Relaxed structures from a DFT study of these cases:
- solid Cr(C7H9O2)3 (C7H9O2 has SMILES CC(=O)C1=C([O-])CCC1); molecular crystal, hypothetical packing copied from the Al analogue
- gaseous Cr(C7H9O2)3 (C7H9O2 has SMILES CC(=O)C1=C([O-])CCC1); hypothetical packing copied from the Al analogue

They can include metastable forms, forms that only their symmetry keeps from distorting, and reference structures, such as a clean host or a free molecule. Many lattices were held, and may come from another functional.

A free molecule (21 C, 1 Cr, 27 H and 6 O atoms, net moment 3 μB), relaxed in rev-vdW-DF2:
55
pbc="F F F"
H -3.623 -2.414 -0.575
H -4.822 -1.197 -0.019
H -4.123 -2.334 1.145
H 3.886 1.99 0.527
H 3.47 3.565 -0.229
H 4.195 2.287 -1.216
H 1.496 -3.963 -2.419
H 3.05 -3.141 -2.21
H 1.773 -2.388 -3.228
H -2.819 3.124 2.191
H -1.705 2.536 3.442
H -1.072 3.683 -2.881
H -1.015 2.281 -3.967
H 0.803 -2.955 3.33
H 2.472 -2.453 2.996
H -4.627 -0.397 2.721
H -4.968 0.993 1.676
H 2.912 3.461 -3.048
H 1.795 4.561 -2.222
H 2.135 -4.883 -0.157
H 3.459 -3.879 0.457
H -4.459 2.157 3.752
H -3.308 0.895 4.242
H 0.712 4.438 -4.398
H 1.268 2.768 -4.642
H 2.693 -4.863 2.546
H 1.019 -4.948 1.957
O -1.697 -0.955 -0.166
O 1.69 1.007 0.068
O 0.783 -1.151 -1.361
O -0.799 1.354 1.214
O -0.637 1.194 -1.546
O 0.511 -1.049 1.469
C -2.774 -0.777 0.516
C 2.131 1.941 -0.701
C 1.416 -2.246 -1.12
C -1.963 1.223 1.73
C 0.1 2.072 -2.114
C 1.159 -2.145 1.343
C -2.936 0.241 1.468
C 1.412 2.464 -1.786
C 1.608 -2.773 0.166
C -3.9 -1.739 0.244
C 3.502 2.474 -0.379
C 1.966 -2.971 -2.32
C -2.49 2.221 2.739
C -0.411 2.891 -3.28
C 1.584 -2.946 2.555
C -4.179 0.512 2.288
C 1.867 3.571 -2.713
C 2.364 -4.038 0.512
C -3.674 1.481 3.384
C 0.872 3.474 -3.894
C 1.928 -4.325 1.969
Cr -0.029 0.069 -0.055

A free molecule (21 C, 1 Cr, 27 H and 6 O atoms, net moment 1 μB), relaxed in rev-vdW-DF2:
55
pbc="F F F"
H -3.679 -2.328 -0.633
H -4.9 -1.129 -0.091
H -4.245 -2.296 1.069
H 3.854 1.861 0.594
H 3.601 3.391 -0.31
H 4.225 1.968 -1.158
H 1.527 -3.731 -2.494
H 3.041 -2.84 -2.278
H 1.714 -2.118 -3.25
H -2.928 3.077 2.425
H -1.801 2.424 3.631
H -0.874 3.738 -2.978
H -1.011 2.255 -3.944
H 0.805 -2.947 3.281
H 2.438 -2.314 2.992
H -4.716 -0.48 2.771
H -5.07 0.963 1.806
H 3.052 3.035 -3.185
H 2.088 4.322 -2.44
H 2.306 -4.659 -0.248
H 3.551 -3.584 0.409
H -4.55 2.015 3.94
H -3.389 0.733 4.351
H 0.947 4.142 -4.584
H 1.297 2.403 -4.688
H 2.843 -4.682 2.462
H 1.185 -4.872 1.853
O -1.79 -0.837 -0.164
O 1.576 1.052 0.169
O 0.671 -1.005 -1.331
O -0.916 1.369 1.317
O -0.689 1.339 -1.427
O 0.39 -1.008 1.468
C -2.875 -0.72 0.532
C 2.129 1.856 -0.676
C 1.383 -2.063 -1.135
C -2.068 1.206 1.85
C 0.123 2.064 -2.099
C 1.128 -2.048 1.327
C -3.038 0.233 1.543
C 1.479 2.326 -1.824
C 1.63 -2.602 0.136
C -3.986 -1.677 0.194
C 3.534 2.292 -0.362
C 1.949 -2.721 -2.365
C -2.589 2.145 2.917
C -0.322 2.841 -3.318
C 1.594 -2.853 2.52
C -4.275 0.453 2.386
C 2.035 3.292 -2.847
C 2.469 -3.822 0.45
C -3.764 1.364 3.529
C 1.006 3.213 -4
C 2.044 -4.184 1.894
Cr -0.141 0.148 0.011

The crystal (Cr(C7H9O2)3, net moment 12 μB), relaxed in rev-vdW-DF2 with the lattice free:
{"group": "P2_1/c", "cell": {"a": 8.183, "b": 15.492, "c": 14.941, "beta": 92.95}, "sites": [["C", "4e", 0.0101, 0.6556, 0.0584], ["C", "4e", 0.0592, 0.6439, 0.8227], ["C", "4e", 0.1062, 0.1611, 0.6638], ["C", "4e", 0.115, 0.6517, 0.1437], ["C", "4e", 0.1151, 0.5522, 0.8124], ["C", "4e", 0.1263, 0.0953, 0.915], ["C", "4e", 0.1617, 0.2412, 0.6332], ["C", "4e", 0.1618, 0.0002, 0.9231], ["C", "4e", 0.2424, 0.0951, 0.662], ["C", "4e", 0.2462, 0.5329, 0.4997], ["C", "4e", 0.2774, 0.6213, 0.5134], ["C", "4e", 0.2834, 0.6364, 0.1397], ["C", "4e", 0.3112, 0.0185, 0.0802], ["C", "4e", 0.3381, 0.2347, 0.6089], ["C", "4e", 0.3623, 0.6362, 0.6044], ["C", "4e", 0.3731, 0.6201, 0.0552], ["C", "4e", 0.3945, 0.6399, 0.2144], ["C", "4e", 0.3973, 0.1518, 0.6566], ["C", "4e", 0.4257, 0.546, 0.6315], ["C", "4e", 0.432, 0.1302, 0.3153], ["C", "4e", 0.4573, 0.088, 0.4082], ["Cr", "4e", 0.1425, 0.6722, 0.3388], ["H", "4e", 0.0127, 0.5935, 0.0221], ["H", "4e", 0.0162, 0.1062, 0.8711], ["H", "4e", 0.0424, 0.5177, 0.7595], ["H", "4e", 0.0587, 0.7048, 0.0136], ["H", "4e", 0.098, 0.5164, 0.8753], ["H", "4e", 0.1117, 0.1254, 0.9808], ["H", "4e", 0.1165, 0.1713, 0.4268], ["H", "4e", 0.2108, 0.0407, 0.1213], ["H", "4e", 0.2268, 0.0529, 0.602], ["H", "4e", 0.229, 0.1279, 0.8832], ["H", "4e", 0.2453, 0.5509, 0.7983], ["H", "4e", 0.248, 0.0514, 0.7204], ["H", "4e", 0.2725, 0.6616, 0.6509], ["H", "4e", 0.3115, 0.5719, 0.0107], ["H", "4e", 0.3404, 0.229, 0.5349], ["H", "4e", 0.3525, 0.0941, 0.2668], ["H", "4e", 0.3586, 0.1025, 0.4533], ["H", "4e", 0.3774, 0.1956, 0.3197], ["H", "4e", 0.3788, 0.0768, 0.0615], ["H", "4e", 0.3825, 0.6797, 0.015], ["H", "4e", 0.4107, 0.2079, 0.1281], ["H", "4e", 0.4317, 0.5356, 0.7044], ["H", "4e", 0.4449, 0.1684, 0.7249], ["H", "4e", 0.4496, 0.0373, 0.8912], ["H", "4e", 0.4585, 0.6859, 0.6009], ["H", "4e", 0.4611, 0.0173, 0.4], ["H", "4e", 0.4978, 0.1202, 0.6231], ["O", "4e", 0.0421, 0.6647, 0.2171], ["O", "4e", 0.0787, 0.1892, 0.1198], ["O", "4e", 0.114, 0.547, 0.3551], ["O", "4e", 0.1711, 0.7028, 0.8222], ["O", "4e", 0.2394, 0.6849, 0.4611], ["O", "4e", 0.3639, 0.6523, 0.2969]]}

A free molecule (21 C, 1 Cr, 27 H and 6 O atoms, net moment 3 μB), relaxed in rev-vdW-DF2:
55
pbc="F F F"
H -0.66 -3.886 2.975
H -1.758 -2.674 3.653
H 0.009 -2.37 3.671
H 0.763 1.706 -4.63
H 1.836 2.751 -3.686
H 0.066 2.819 -3.405
H 2.536 2.619 3.259
H 2.558 3.76 1.906
H 3.402 2.181 1.752
H -2.465 -3.519 -1.948
H -3.578 -2.136 -1.931
H 2.716 -2.802 -2.751
H 3.798 -2.324 -1.427
H -3.237 2.312 2.177
H -2.657 3.616 1.123
H -3.318 -3.734 1.947
H -2.288 -4.702 0.879
H 3.46 0.866 -4.141
H 2.483 -0.481 -4.747
H 0.365 3.82 3.727
H -0.033 4.738 2.265
H -4.248 -4.471 -0.545
H -4.622 -2.873 0.136
H 4.478 -1.698 -4.067
H 4.798 -0.548 -2.751
H -2.229 4.664 3.309
H -1.887 3.083 4.045
O -0.098 -1.146 1.551
O 0.196 1.172 -1.596
O 1.437 1.032 0.849
O -1.286 -1.085 -1.025
O 1.457 -1.22 -0.733
O -1.398 1.098 0.651
C -0.91 -2.126 1.751
C 1.024 1.09 -2.58
C 1.268 2.056 1.611
C -1.949 -2.042 -0.496
C 2.126 -0.986 -1.797
C -1.204 2.086 1.439
C -1.841 -2.573 0.803
C 1.992 0.083 -2.703
C 0.012 2.586 1.941
C -0.817 -2.802 3.093
C 0.908 2.157 -3.635
C 2.52 2.688 2.159
C -2.991 -2.805 -1.286
C 3.207 -1.935 -2.269
C -2.358 2.929 1.938
C -2.807 -3.727 0.97
C 2.977 -0.078 -3.841
C -0.247 3.798 2.811
C -3.802 -3.528 -0.198
C 4.001 -1.094 -3.282
C -1.757 3.687 3.133
Cr 0.052 -0.028 -0.052
